DFT results

## MgLa2Y (C2/m), neutral Mg-on-Y antisite, 32-atom cell
hybrid DFT (HSE06) results
density of states within about 0.4 eV of the Fermi level: 0.999 states/eV per atom